compound  case  method  remark  log10 of the uptake rate ratio of W(110) to SiO<sub>2</sub> at 150 °C  log10 of the uptake rate ratio of W(110) to SiO<sub>2</sub> at 250 °C  log10 of the uptake rate ratio of W(110) to SiO<sub>2</sub> at 350 °C
bare W(110) as against amorphous SiO<sub>2</sub> with 4.1 × 10¹⁴ OH/cm²  initial uptake of dimethylbis(methylcyclopentadienyl)hafnium after the inhibitor aniline (100 Pa; a full layer wherever it stays), under 10 Pa of precursor  transition-state theory on rev-vdW-DF2//r2SCAN+rVV10 (no better than guessing on published processes)  this method missed its lab check on sticking probabilities; first steps on ideal surfaces, not a film's selectivity; one patch of a glass that a learned potential made; the slab has a lower form; this approach missed its lab check on selectivity; uptake on W(110) is rough  -2.4  -2.1  -1.9